MnGaF₅·2H₂O (Imma)
functional: r²SCAN+U shifted to the HSE06 gap
direct absorption onset at α = 1 μm⁻¹: 5.89 eV
computed energy difference ΔE (absorption onset minus band gap): 0.88 eV
direct absorption onset at α = 10 μm⁻¹: 8.67 eV
direct contribution to the absorption coefficient at 589 nm: 0.00 per μm
maximum theoretical PV efficiency for a 0.5-micrometer-thick absorber (direct absorption only): 0.0 %

Bi(HSeO3)(SeO3) (Cc)
functional: r²SCAN+rVV10 shifted to the HSE06 gap
direct absorption onset at α = 1 μm⁻¹: 5.04 eV
computed energy difference ΔE (absorption onset minus band gap): 0.16 eV
direct absorption onset at α = 10 μm⁻¹: 5.30 eV
direct contribution to the absorption coefficient at 589 nm: 0.00 per μm
maximum theoretical PV efficiency for a 0.5-micrometer-thick absorber (direct absorption only): 0.0 %